Computed values

crystal, space group, system, theory, remark, result, experiment
monoclinic ordered Mg0.25Cd0.25Zn0.5S, "Pc, #7", -, r2SCAN, -, density 3.79 g/cm³; energy above competing phases 14 meV/atom; cohesive energy 3.29 eV/atom, -
B20 osmium monosilicide, -, -, QSGW, -, theoretical band gap 0.78 eV, "band gap = 0.34 eV (cubic FeSi type, 300 K)"
Nb2PdAl3, P63/mmc, "(10-10) surface, slab: large", r2SCAN, -, adsorption energy of S by r2SCAN -3.07 eV, -
orthorhombic Mg2ZnSe2S, "Cmc2_1, #36", -, r²SCAN+rVV10, -, flatness of the equilibrium shape 1.038; share of the equilibrium shape on its main form of face 23 %; mean surface energy of the equilibrium shape 0.66 J/m²; formation energy of a 5 nm particle -1.161 eV per atom, -
Fe3Ni13, P4/mmm, -, r2SCAN, -, net moment 1.16 μB/atom, -
Hf2ZrC2, R-3m, (0001) surface, RPBE, -, adsorption energy of H by RPBE -1.28 eV, -
tetragonal Na2Zn2O3, "P4_32_12, #96", -, HSE06, -, theoretical band gap 2.91 eV, -
orthorhombic UCoNi, "Imma, #74", -, r2SCAN, -, theoretical band gap 0.00 eV, -
monoclinic BaSn3S4, "Pm, #6", -, an optimally tuned hybrid (PBE-based), -, tuned share of exact exchange at short range 30.7 %; spread of the Wannier function that it's tuned on 2.60 Å², -
rhombohedral LiHoS2, "R-3m, #166", -, r²SCAN+rVV10, -, volume 19.8 Å³/atom, -
tetragonal yttrium disilicide, -, -, r2SCAN, -, energy of formation -0.57 eV/atom, -
triclinic Ag2CdGeTeSe3, "P1, #1", -, DD-r²SCANH with spin-orbit coupling, -, theoretical band gap 1.15 eV, -
Ti3GeN2, P63/mmc, -, r2SCAN, -, shear modulus 125 GPa; Young's modulus 312 GPa, -
orthorhombic VFe2B4, "Immm, #71", (110) facet, r2SCAN, -, surface energy 2.47 J/m2, -
monoclinic MgSn7Nb8O28, "C2, #5", -, HSE06, -, volume 15.5 Å³/atom, -
monoclinic HfNb3C4, "C2/m, #12", -, r2SCAN, -, energy of formation -0.76 eV/atom, -
monoclinic Cs3SbI, "C2/m, #12", (001) facet, the study of adsorption in HSE06 (starting from r²SCAN+rVV10's structures), -, adsorption energy of CO by HSE06 -0.04 eV, -
orthorhombic Tl4AgBr4F, "Immm, #71", -, HSE06+D3, -, volume 30.7 Å³/atom, -
monoclinic MnFe4SiB2, "C2/m, #12", -, r2SCAN, -, density 6.83 g/cm³; energy above competing phases 10 meV/atom; cohesive energy 5.17 eV/atom; states at Fermi level 0.45 per eV per atom, -
cubic spinel zinc indate, -, (100) facet, r2SCAN, may be polar, surface energy 1.53 J/m2, -
Pd6Au2Al, C2/m, -, r2SCAN, -, density 12.77 g/cm³; energy above competing phases 5 meV/atom; cohesive energy 4.24 eV/atom; states at Fermi level 0.52 per eV per atom, -
orthorhombic La4SiO2, "Cmcm, #63", -, r2SCAN, -, elongation of the equilibrium shape 1.07; flatness of the equilibrium shape 1.273; share of the equilibrium shape on its main form of face 22 %; mean surface energy of the equilibrium shape 0.76 J/m²; formation energy of a 5 nm particle -1.815 eV per atom; sphericity of the equilibrium shape 0.94, -
orthorhombic CaTi3Bi4, "Fmmm, #69", -, r2SCAN, -, volume 24.4 Å³/atom, -
Cd2SnSiP4, I-4, -, r2SCAN, -, net moment 0.00 μB/atom, -